At the DD-PBE0 on HSE06 geometries level, a substitutional zinc impurity next to a substitutional gallium impurity in diamond cubic Si in Fd3̄m, cubic (charge 0, spin 1/2, about Cs symmetry, nucleus: Si with 3 Si at 2.32 to 2.36 Å and 1 Zn at 2.39 Å, with the most spin, mean of 2 alike) (remark: probably depends on the cell's size; the isotropic part lacks core polarization) shows an isotropic ²⁹Si hyperfine coupling a of -31.1 MHz and an axial ²⁹Si hyperfine coupling b (A∥ = a + 2b) of -15.1 MHz.